A neutral missing Ta atom in S2 Se2 Sn1 Ta1 (P-3m1) (supercell of 24 atoms) was studied in optB88-vdW, where its DOS within ~0.4 eV of E$_F$ equals 0.293 states/eV per atom.
Within r2SCAN, a Lu substitutional on Gd in intermetallic GdCd$_2$ (P6/mmm) (25% Lu substitution) is found to have a DOS within ~0.4 eV of E$_F$ of 0.571 states/eV per atom, a spin polarisation near the Fermi level of 16.49 %, a net magnetic moment of the simulation cell (spin only) of 23.46 μB and a largest local spin magnetic moment μ$_{spin}$ of 7.483 μB.
Within TM, a neutral N interstitial in monoclinic V6C5 (C2/m) (33-atom cell) is found to have a DOS within ~0.4 eV of E$_F$ of 0.524 states/eV per atom.
Ti substituting for Pt in NiAs-type PtSn (P63/mmc) (1 in 16) was studied in HSE06, where its DOS within ~0.4 eV of E$_F$ equals 0.334 states/eV per atom.
the tungsten vanadium oxide WVO$_4$ (P-42$_1$m) was studied in SCAN, where its DOS within ~0.4 eV of E$_F$ equals 0.387 states/eV per atom.
Within HSE06, intermetallic Sr$_4$MgLa (Amm2) is found to have a DOS within ~0.4 eV of E$_F$ of 1.166 states/eV per atom.
4Ha-TaSe$_2$ was studied in r2SCAN+D3(BJ), where its DOS within ~0.4 eV of E$_F$ equals 0.637 states/eV per atom.
Within rev-vdW-DF2, a neutral missing Sb atom (site 1 of 2) in Sb3 Se4 (R-3m) (supercell of 49 atoms) is found to have a DOS within ~0.4 eV of E$_F$ of 0.305 states/eV per atom.